First-principles data

With RPBE ΔSCF on r2SCAN+rVV10 geometries, we obtain for a Ru atom (bonded to 10 C) of intact adsorbed (benzene)(1,3-cyclohexadiene)ruthenium on Ru(0001) surface with a 1/4 ML p(2×2) oxygen adlayer in hcp hollow sites (θ = 0.99 nm⁻²) (remark: its lab check passed, but had no case like this; less sure for a transition metal in a compound) a Ru 3d5/2 binding energy (referenced to the Fermi level, calibrated to one measured line) of 279.98 eV and a Ru 3d5/2 CLS relative to the substrate component of -0.02 eV.